First-principles data

* Ta(NMe2)5 adsorbed on Mo(110), with half a layer of O in threefold hollows (2×1), intact molecule, surface coverage 0.89 nm^-2: r2SCAN+rVV10 (remark: at best metastable, as a reacted form is lower in r2SCAN+rVV10) shortest bond from adsorbate H to surface Mo 2.33 Å, largest change in Ta-N bond length on adsorption 0.031 Å, largest change in C-H bond length on adsorption 0.029 Å, largest change in C-N bond length on adsorption -0.020 Å